First-principles data

B3LYP gives ScAl2In3N6 (P2/m, No. 10) (remark: doubtful: it includes the strain energy of another functional's geometry) an energy of mixing from ScInN2 and AlInN2 in the P2/m structure of 47.74 meV/atom.